Relaxed structures from a DFT study of the reaction Zn-O-H* + ZnEt2 → Zn-O-ZnEt* + C2H6 (next cycle's ligand exchange; following O-H* + ZnMe2 → O-ZnMe* + CH4 and then O-ZnMe* + H2O → O-Zn(OH)* + CH4; the grafted Zn is bonded to one O and one OH of the surface) on α-cristobalite SiO2(101) with 4.9 single silanols per nm²

They can include metastable forms, forms that only their symmetry keeps from distorting, and reference structures, such as a clean host or a free molecule. Many lattices were held, and may come from another functional. Learned potentials proposed many of the starting structures, and made any amorphous part.

A slab (2 C, 20 H, 65 O, 32 Si and 2 Zn atoms), relaxed in r2SCAN+rVV10 with the first 40 atoms held:
121
Lattice="12.8567 0 0 -2.0524 12.6918 0 0 0 27.5" pbc="T T F"
H 7.08 2.814 6
H 3.353 5.987 6
H -0.375 9.16 6
H 8.755 12.333 6
H 1.73 0.184 6.474
H 10.859 3.357 6.474
H 7.132 6.53 6.474
H 3.405 9.703 6.474
O 5.86 1.102 7.332
O 2.133 4.275 7.332
O 11.262 7.448 7.332
O 7.535 10.621 7.332
Si 6.589 2.542 7.355
Si 2.862 5.715 7.355
Si -0.866 8.888 7.355
Si 8.264 12.061 7.355
Si 2.254 0.294 7.843
O 9.266 0.518 7.774
Si 11.383 3.467 7.843
O 5.539 3.691 7.774
Si 7.656 6.64 7.843
O 1.812 6.864 7.774
Si 3.929 9.813 7.843
O 10.942 10.037 7.774
O 0 2.816 7.898
O 9.129 5.989 7.898
O 5.402 9.162 7.898
O 1.675 12.335 7.898
Si 5.232 0.017 8.345
O 2.383 1.84 8.29
Si 1.505 3.19 8.345
O 11.512 5.013 8.29
Si 10.634 6.363 8.345
O 7.785 8.186 8.29
Si 6.907 9.536 8.345
O 4.058 11.358 8.29
O 7.806 2.577 8.414
O 4.078 5.75 8.414
O 0.351 8.923 8.414
O 9.48 12.096 8.414
Si 9.108 1.72 8.851
O 10.408 2.677 8.867
Si 5.379 4.895 8.854
O 6.681 5.85 8.864
Si 1.649 8.063 8.853
O 2.953 9.02 8.865
Si 10.78 11.236 8.857
O -0.775 12.194 8.865
O 5.219 0.649 9.837
O 1.521 3.833 9.821
O 10.654 7.013 9.82
O 6.938 10.19 9.819
O 1.456 7.456 10.336
O 8.931 1.14 10.353
O 5.206 4.337 10.361
O 10.577 10.661 10.352
O 0.058 2.178 11.246
O 9.171 5.373 11.233
O 5.438 8.543 11.206
Si 6.253 9.939 11.249
Si 4.529 0.444 11.282
Si 0.841 3.599 11.26
Si 9.973 6.782 11.258
O 1.679 11.735 11.309
O -0.189 4.807 11.572
O 8.959 7.996 11.584
O 5.239 11.159 11.577
O 3.581 1.69 11.66
Si 9.403 1.382 11.884
Si 5.662 4.58 11.898
Si 1.917 7.704 11.871
Si 11.064 10.866 11.888
O 3.393 7.095 12.133
O -0.34 10.226 12.126
O 10.862 0.773 12.182
O 9.501 2.951 12.236
O 7.125 3.957 12.184
O 2.04 9.272 12.193
O -1.676 12.436 12.249
O 5.795 6.152 12.256
O 5.72 0.428 12.408
Si 12.425 1.131 12.393
O 1.99 3.642 12.391
Si 8.678 4.333 12.38
O 11.125 6.792 12.393
Si 4.929 7.511 12.358
O 7.393 9.96 12.394
Si 1.201 10.641 12.439
Si -0.406 5.923 12.73
Si 8.726 9.105 12.744
Si 5.026 12.287 12.703
O 8.321 0.613 12.827
Si 3.328 2.827 12.809
O 0.867 6.916 12.823
O 9.986 10.109 12.838
O 4.599 3.835 12.853
O 8.945 5.003 13.843
O 5.153 8.242 13.805
O -0.177 1.806 13.854
O 1.449 11.186 13.908
O -0.766 5.189 14.142
H 6.058 8.195 14.149
H 0.729 1.759 14.195
H 9.864 4.966 14.153
O 8.366 8.371 14.154
H 4.846 10.616 14.212
O 4.71 11.575 14.16
O 3.015 2.195 14.253
H -0.352 4.336 14.32
H 8.758 7.505 14.318
Zn 2.573 12.381 14.634
H 3.799 1.933 14.846
H 9.577 2.214 14.79
O 5.005 1.195 15.517
Zn 6.601 1.877 15.889
C 9.522 2.096 15.874
H 9.617 1.027 16.085
H 8.162 3.756 16.191
H 10.407 2.586 16.296
C 8.235 2.693 16.446
H 8.241 2.636 17.541

A slab (2 C, 20 H, 65 O, 32 Si and 2 Zn atoms), relaxed in r2SCAN+rVV10 with the first 40 atoms held:
121
Lattice="12.8567 0 0 -2.0524 12.6918 0 0 0 27.5" pbc="T T F"
H 7.08 2.814 6
H 3.353 5.987 6
H -0.375 9.16 6
H 8.755 12.333 6
H 1.73 0.184 6.474
H 10.859 3.357 6.474
H 7.132 6.53 6.474
H 3.405 9.703 6.474
O 5.86 1.102 7.332
O 2.133 4.275 7.332
O 11.262 7.448 7.332
O 7.535 10.621 7.332
Si 6.589 2.542 7.355
Si 2.862 5.715 7.355
Si -0.866 8.888 7.355
Si 8.264 12.061 7.355
Si 2.254 0.294 7.843
O 9.266 0.518 7.774
Si 11.383 3.467 7.843
O 5.539 3.691 7.774
Si 7.656 6.64 7.843
O 1.812 6.864 7.774
Si 3.929 9.813 7.843
O 10.942 10.037 7.774
O 0 2.816 7.898
O 9.129 5.989 7.898
O 5.402 9.162 7.898
O 1.675 12.335 7.898
Si 5.232 0.017 8.345
O 2.383 1.84 8.29
Si 1.505 3.19 8.345
O 11.512 5.013 8.29
Si 10.634 6.363 8.345
O 7.785 8.186 8.29
Si 6.907 9.536 8.345
O 4.058 11.358 8.29
O 7.806 2.577 8.414
O 4.078 5.75 8.414
O 0.351 8.923 8.414
O 9.48 12.096 8.414
Si 9.109 1.72 8.851
O 10.408 2.678 8.867
Si 5.379 4.895 8.854
O 6.681 5.85 8.864
Si 1.65 8.063 8.853
O 2.952 9.021 8.865
Si 10.779 11.236 8.856
O -0.775 12.193 8.865
O 5.219 0.647 9.838
O 1.52 3.834 9.82
O 10.656 7.012 9.82
O 6.933 10.19 9.819
O 1.459 7.452 10.335
O 10.57 10.659 10.349
O 8.932 1.138 10.352
O 5.203 4.334 10.36
O 0.064 2.176 11.249
O 9.176 5.37 11.233
O 5.44 8.541 11.21
Si 4.53 0.443 11.284
Si 0.842 3.599 11.261
Si 9.975 6.781 11.258
Si 6.251 9.94 11.251
O 1.681 11.734 11.314
O -0.188 4.805 11.577
O 8.959 7.992 11.584
O 5.237 11.157 11.587
O 3.58 1.689 11.659
Si 9.406 1.378 11.883
Si 5.665 4.575 11.896
Si 1.921 7.7 11.87
Si 11.063 10.861 11.883
O 3.397 7.091 12.134
O -0.341 10.216 12.109
O 10.865 0.77 12.18
O 9.505 2.948 12.235
O 7.129 3.951 12.175
O 2.044 9.269 12.186
O -1.672 12.432 12.246
O 5.799 6.147 12.253
O 5.72 0.432 12.411
Si 12.428 1.126 12.393
O 1.995 3.646 12.388
Si 8.681 4.329 12.377
O 11.127 6.791 12.394
Si 4.934 7.506 12.36
O 7.395 9.96 12.393
Si 1.196 10.632 12.432
Si -0.404 5.924 12.732
Si 8.726 9.104 12.743
Si 5.023 12.289 12.71
O 8.323 0.61 12.826
Si 3.329 2.826 12.808
O 0.87 6.916 12.822
O 9.989 10.105 12.838
O 4.605 3.828 12.854
O 8.94 4.996 13.843
O 5.16 8.23 13.81
O -0.174 1.797 13.856
O 1.425 11.165 13.91
O -0.762 5.195 14.147
H 6.067 8.186 14.148
H 0.734 1.754 14.194
O 3.005 2.194 14.249
H 9.857 4.956 14.158
O 8.366 8.372 14.154
H 4.861 10.63 14.233
O 4.701 11.585 14.168
H -0.337 4.349 14.334
H 8.763 7.509 14.321
Zn 2.528 12.358 14.657
H 9.483 2.24 14.786
H 3.778 1.921 14.852
O 4.954 1.163 15.553
Zn 6.546 1.844 15.945
C 9.462 2.11 15.869
H 9.585 1.041 16.066
H 8.083 3.74 16.247
H 10.348 2.615 16.271
C 8.18 2.674 16.484
H 8.215 2.602 17.577

A slab (2 C, 20 H, 65 O, 32 Si and 2 Zn atoms), relaxed in r2SCAN+rVV10 with the first 40 atoms held:
121
Lattice="12.8567 0 0 -2.0524 12.6918 0 0 0 27.5" pbc="T T F"
H 7.08 2.814 6
H 3.353 5.987 6
H -0.375 9.16 6
H 8.755 12.333 6
H 1.73 0.184 6.474
H 10.859 3.357 6.474
H 7.132 6.53 6.474
H 3.405 9.703 6.474
O 5.86 1.102 7.332
O 2.133 4.275 7.332
O 11.262 7.448 7.332
O 7.535 10.621 7.332
Si 6.589 2.542 7.355
Si 2.862 5.715 7.355
Si -0.866 8.888 7.355
Si 8.264 12.061 7.355
Si 2.254 0.294 7.843
O 9.266 0.518 7.774
Si 11.383 3.467 7.843
O 5.539 3.691 7.774
Si 7.656 6.64 7.843
O 1.812 6.864 7.774
Si 3.929 9.813 7.843
O 10.942 10.037 7.774
O 0 2.816 7.898
O 9.129 5.989 7.898
O 5.402 9.162 7.898
O 1.675 12.335 7.898
Si 5.232 0.017 8.345
O 2.383 1.84 8.29
Si 1.505 3.19 8.345
O 11.512 5.013 8.29
Si 10.634 6.363 8.345
O 7.785 8.186 8.29
Si 6.907 9.536 8.345
O 4.058 11.358 8.29
O 7.806 2.577 8.414
O 4.078 5.75 8.414
O 0.351 8.923 8.414
O 9.48 12.096 8.414
Si 9.109 1.721 8.853
O 10.409 2.677 8.867
Si 5.379 4.895 8.854
O 6.681 5.85 8.865
Si 1.649 8.062 8.853
O 2.952 9.021 8.865
Si 10.779 11.236 8.855
O -0.775 12.193 8.866
O 5.219 0.646 9.839
O 1.52 3.832 9.822
O 10.659 7.014 9.819
O 6.938 10.188 9.819
O 1.459 7.45 10.334
O 10.566 10.656 10.347
O 8.931 1.153 10.36
O 5.202 4.335 10.36
O 9.194 5.349 11.216
O 5.445 8.531 11.203
Si 6.256 9.929 11.249
Si 4.535 0.438 11.286
O 0.078 2.164 11.251
Si 0.849 3.591 11.264
Si 9.98 6.769 11.254
O 1.686 11.729 11.317
O -0.186 4.793 11.585
O 8.953 7.971 11.584
O 5.239 11.145 11.582
O 3.584 1.682 11.666
Si 9.409 1.377 11.893
Si 5.668 4.573 11.895
Si 1.924 7.695 11.867
Si 11.061 10.849 11.881
O 3.4 7.086 12.13
O -0.34 10.204 12.096
O 10.871 0.768 12.175
O 7.135 3.95 12.165
O 2.047 9.264 12.186
O 9.504 2.941 12.276
O 5.802 6.143 12.259
O -1.673 12.417 12.252
O 5.73 0.426 12.407
Si 12.434 1.117 12.394
O 2.003 3.643 12.39
Si 8.685 4.329 12.374
O 11.131 6.785 12.39
Si 4.935 7.502 12.357
O 7.398 9.946 12.392
Si 1.194 10.623 12.429
Si -0.401 5.918 12.734
Si 8.727 9.084 12.742
Si 5.029 12.276 12.706
O 8.332 0.592 12.829
Si 3.335 2.821 12.812
O 0.874 6.909 12.82
O 9.991 10.085 12.833
O 4.614 3.82 12.855
O 8.933 5.038 13.823
O 5.159 8.234 13.804
O -0.168 1.786 13.856
O 1.411 11.152 13.91
H 6.064 8.186 14.147
H 0.739 1.746 14.195
H 9.842 4.992 14.159
O -0.761 5.2 14.153
O 8.368 8.35 14.152
H 4.868 10.614 14.227
O 4.704 11.568 14.162
O 3.014 2.193 14.255
H 8.731 7.467 14.295
H -0.329 4.361 14.351
Zn 2.514 12.342 14.656
H 3.788 1.914 14.853
H 8.867 2.531 15.065
O 4.969 1.146 15.542
Zn 6.635 1.733 15.739
C 8.399 2.39 16.045
H 7.934 4.499 16.376
H 8.959 1.587 16.537
C 8.465 3.68 16.866
H 9.503 4.006 17.006
H 8.032 3.555 17.862

A slab (2 C, 20 H, 65 O, 32 Si and 2 Zn atoms), relaxed in r2SCAN+rVV10 with the first 40 atoms held:
121
Lattice="12.8567 0 0 -2.0524 12.6918 0 0 0 27.5" pbc="T T F"
H 7.08 2.814 6
H 3.353 5.987 6
H -0.375 9.16 6
H 8.755 12.333 6
H 1.73 0.184 6.474
H 10.859 3.357 6.474
H 7.132 6.53 6.474
H 3.405 9.703 6.474
O 5.86 1.102 7.332
O 2.133 4.275 7.332
O 11.262 7.448 7.332
O 7.535 10.621 7.332
Si 6.589 2.542 7.355
Si 2.862 5.715 7.355
Si -0.866 8.888 7.355
Si 8.264 12.061 7.355
Si 2.254 0.294 7.843
O 9.266 0.518 7.774
Si 11.383 3.467 7.843
O 5.539 3.691 7.774
Si 7.656 6.64 7.843
O 1.812 6.864 7.774
Si 3.929 9.813 7.843
O 10.942 10.037 7.774
O 0 2.816 7.898
O 9.129 5.989 7.898
O 5.402 9.162 7.898
O 1.675 12.335 7.898
Si 5.232 0.017 8.345
O 2.383 1.84 8.29
Si 1.505 3.19 8.345
O 11.512 5.013 8.29
Si 10.634 6.363 8.345
O 7.785 8.186 8.29
Si 6.907 9.536 8.345
O 4.058 11.358 8.29
O 7.806 2.577 8.414
O 4.078 5.75 8.414
O 0.351 8.923 8.414
O 9.48 12.096 8.414
Si 9.108 1.719 8.851
O 10.408 2.677 8.867
Si 5.38 4.895 8.854
O 6.681 5.851 8.864
Si 1.65 8.063 8.853
O 2.953 9.021 8.865
Si 10.779 11.236 8.855
O -0.775 12.194 8.865
O 5.22 0.647 9.838
O 1.519 3.831 9.823
O 10.654 7.012 9.821
O 6.935 10.191 9.818
O 1.459 7.454 10.335
O 10.571 10.657 10.347
O 8.929 1.136 10.351
O 5.206 4.335 10.36
O 9.176 5.371 11.239
O 5.439 8.543 11.208
Si 6.251 9.941 11.249
Si 4.53 0.445 11.284
O 0.056 2.181 11.255
Si 0.841 3.6 11.264
Si 9.974 6.783 11.26
O 1.676 11.739 11.313
O -0.182 4.813 11.579
O 8.959 7.995 11.587
O 5.236 11.159 11.581
O 3.582 1.694 11.656
Si 9.403 1.375 11.882
Si 5.667 4.578 11.896
Si 1.923 7.706 11.869
Si 11.063 10.862 11.881
O 3.397 7.095 12.134
O -0.341 10.216 12.111
O 10.862 0.763 12.178
O 9.505 2.945 12.233
O 7.129 3.954 12.181
O 2.046 9.275 12.183
O -1.671 12.434 12.238
O 5.8 6.15 12.252
O 5.718 0.43 12.412
Si 12.423 1.124 12.393
O 1.993 3.642 12.394
Si 8.683 4.327 12.381
O 11.128 6.797 12.394
Si 4.934 7.509 12.359
O 7.393 9.962 12.393
Si 1.195 10.636 12.432
Si -0.402 5.932 12.733
Si 8.725 9.108 12.744
Si 5.022 12.287 12.708
O 8.32 0.61 12.826
Si 3.332 2.827 12.808
O 0.871 6.925 12.824
O 9.987 10.111 12.837
O 4.603 3.834 12.853
O 8.947 4.987 13.849
O 5.16 8.235 13.808
O -0.183 1.784 13.86
O 1.426 11.168 13.909
O -0.762 5.206 14.15
H 6.067 8.189 14.149
H 0.724 1.742 14.199
H 9.865 4.95 14.159
O 8.363 8.382 14.157
H 4.858 10.621 14.223
O 4.703 11.577 14.165
O 3.021 2.19 14.251
H 8.782 7.534 14.345
H -0.318 4.374 14.352
Zn 2.529 12.36 14.658
H 9.53 2.167 14.815
H 3.796 1.923 14.852
O 4.974 1.161 15.554
Zn 6.572 1.837 15.931
C 9.491 2.103 15.904
H 9.62 1.05 16.168
H 8.097 3.742 16.17
H 10.366 2.64 16.289
C 8.194 2.691 16.463
H 8.208 2.675 17.559

A slab (2 C, 20 H, 65 O, 32 Si and 2 Zn atoms), relaxed in r2SCAN+rVV10 with the first 40 atoms held:
121
Lattice="12.8567 0 0 -2.0524 12.6918 0 0 0 27.5" pbc="T T F"
H 7.08 2.814 6
H 3.353 5.987 6
H -0.375 9.16 6
H 8.755 12.333 6
H 1.73 0.184 6.474
H 10.859 3.357 6.474
H 7.132 6.53 6.474
H 3.405 9.703 6.474
O 5.86 1.102 7.332
O 2.133 4.275 7.332
O 11.262 7.448 7.332
O 7.535 10.621 7.332
Si 6.589 2.542 7.355
Si 2.862 5.715 7.355
Si -0.866 8.888 7.355
Si 8.264 12.061 7.355
Si 2.254 0.294 7.843
O 9.266 0.518 7.774
Si 11.383 3.467 7.843
O 5.539 3.691 7.774
Si 7.656 6.64 7.843
O 1.812 6.864 7.774
Si 3.929 9.813 7.843
O 10.942 10.037 7.774
O 0 2.816 7.898
O 9.129 5.989 7.898
O 5.402 9.162 7.898
O 1.675 12.335 7.898
Si 5.232 0.017 8.345
O 2.383 1.84 8.29
Si 1.505 3.19 8.345
O 11.512 5.013 8.29
Si 10.634 6.363 8.345
O 7.785 8.186 8.29
Si 6.907 9.536 8.345
O 4.058 11.358 8.29
O 7.806 2.577 8.414
O 4.078 5.75 8.414
O 0.351 8.923 8.414
O 9.48 12.096 8.414
Si 9.109 1.721 8.851
O 10.409 2.677 8.867
Si 5.38 4.895 8.853
O 6.682 5.85 8.865
Si 1.65 8.063 8.853
O 2.953 9.021 8.865
Si 10.778 11.236 8.855
O -0.775 12.192 8.866
O 5.219 0.643 9.84
O 1.519 3.823 9.827
O 10.658 7.014 9.819
O 6.937 10.188 9.819
O 1.458 7.454 10.336
O 10.558 10.658 10.346
O 8.928 1.151 10.355
O 5.207 4.334 10.359
O 9.198 5.346 11.22
O 5.446 8.527 11.199
Si 6.253 9.928 11.247
Si 4.53 0.431 11.284
O 0.066 2.161 11.261
Si 0.847 3.583 11.27
Si 9.98 6.768 11.255
O 1.676 11.724 11.308
O -0.181 4.791 11.59
O 8.952 7.968 11.586
O 5.232 11.139 11.579
O 3.581 1.677 11.663
Si 9.401 1.372 11.89
Si 5.672 4.572 11.894
Si 1.924 7.698 11.87
Si 11.054 10.846 11.88
O 3.4 7.089 12.129
O -0.348 10.197 12.085
O 10.86 0.754 12.174
O 7.138 3.951 12.171
O 2.043 9.266 12.195
O 9.505 2.935 12.273
O 5.802 6.142 12.259
O -1.678 12.413 12.256
O 5.716 0.411 12.412
Si 12.421 1.109 12.398
O 1.999 3.625 12.401
Si 8.69 4.325 12.378
O 11.134 6.786 12.388
Si 4.937 7.501 12.356
O 7.395 9.945 12.391
Si 1.182 10.623 12.423
Si -0.399 5.919 12.735
Si 8.722 9.082 12.742
Si 5.019 12.267 12.706
O 8.316 0.593 12.817
Si 3.341 2.815 12.812
O 4.613 3.82 12.849
O 0.876 6.909 12.823
O 9.986 10.082 12.835
O 8.945 5.026 13.83
O 5.161 8.234 13.801
O -0.193 1.774 13.865
O 1.379 11.163 13.903
H 9.862 4.996 14.147
H 6.064 8.181 14.15
H 0.711 1.725 14.213
O -0.764 5.205 14.156
O 8.359 8.348 14.151
H 4.885 10.612 14.236
O 4.716 11.564 14.166
O 3.045 2.18 14.259
H 8.728 7.47 14.304
H -0.329 4.37 14.36
Zn 2.453 12.364 14.664
H 3.825 1.935 14.86
H 9.491 0.282 15.178
H 8.792 2.736 15.15
O 4.996 1.13 15.561
Zn 6.713 1.569 15.741
C 8.536 2.076 15.986
C 9.523 0.909 16.073
H 10.552 1.271 16.173
H 9.319 0.263 16.932
H 8.591 2.698 16.888
